Calculated properties

| Compound | Symmetry | Case | Functional | Remark | Result |
|---|---|---|---|---|---|
| silicon carbide (SiC) | #186 | zirconium occupying the silicon site at a fault with the (4,1) stacking sequence on the (0001) plane, 4H phase, Zhdanov symbol read toward the Si-terminated face, defect charge 0, with respect to its quasi-cubic bulk site | r2SCAN (VASP) | not checked against measurements | site energy ΔE in a cubic stacking environment, 0.3 Å from the centre of the planar defect towards the cation-terminated face 0.224 eV; E_site (cubic stacking, 2.2 Å from the fault midplane toward the anion face) 0.234 eV; site energy at 2.8 Å from the fault center toward the cation face (hexagonal stacking) 0.218 eV; E_site (cubic stacking, 4.7 Å from the fault midplane toward the anion face) 0.010 eV; site energy at 10.4 Å from the fault center toward the cation face (hexagonal stacking) 0.254 eV |
| aluminum (Al) | #225 | indium replacing aluminum at the intrinsic stacking fault on the (111) plane, referenced to the corresponding site in the bulk crystal | PBEsol on rescaled r2SCAN geometries (VASP) | not checked against measurements | site energy ΔE in a hexagonal (ABA) stacking environment, 1.2 Å from the central plane of the planar defect -0.052 eV; E_seg (cubic stacking, 3.5 Å from the fault midplane) 0.000 eV |
| gallium arsenide (GaAs) | #216 | arsenic replacing gallium at the intrinsic stacking fault on the (111) plane, net charge 0, measured from its energy on the bulk site | r2SCAN (VASP) | not checked against measurements | site energy at 0.4 Å from the fault center toward the cation face (hexagonal stacking) -0.180 eV; relative defect energy ΔE at a hexagonal (h) site 2.9 Å from the fault mid-plane towards the anion-polar face -0.044 eV; site energy ΔE in a cubic stacking environment, 3.7 Å from the centre of the planar defect towards the cation-terminated face -0.111 eV; site energy ΔE in a cubic stacking environment, 10.2 Å from the centre of the planar defect towards the cation-terminated face -0.006 eV |
| gallium phosphide (GaP) | #216 | interstitial lithium atom at a (110)-oriented antiphase boundary, boundary laterally shifted from the ideal geometry, q = +1, referenced to the defect's lowest-energy bulk site | PBEsol on rescaled r2SCAN geometries (VASP) | not checked against measurements | site energy at 1.1 Å from the fault center with 3 P and 1 Ga neighbors 0.138 eV; E_site at d = 4.8 Å from the fault center (next to 4 P) -0.011 eV |
| germanium (Ge) | #227 | C substituting for Ge at the (111) coherent twin boundary, net charge 0, measured from its energy on the bulk site | HSE06 on r2SCAN geometries (VASP) | not checked against measurements | site energy ΔE in a hexagonal (ABA) stacking environment, 1.2 Å from the central plane of the planar defect 0.033 eV; E_seg (cubic stacking, 2.1 Å from the fault midplane) -0.014 eV |
| silicon (Si) | #227 | K interstitial at an extrinsic (111) SF, net charge +1, measured from its minimum-energy position in the bulk | HSE06 on r2SCAN geometries (VASP) | not checked against measurements | E_site at d = 0.4 Å from the fault center (next to 10 Si) 0.003 eV; E_site at d = 3.1 Å from the fault center (next to 6 Si) -1.561 eV |